Simulation summary

When Sr2SiGeN4 (I-4) is calculated with DFT (r2SCAN), the formation enthalpy is -1.02 eV per atom.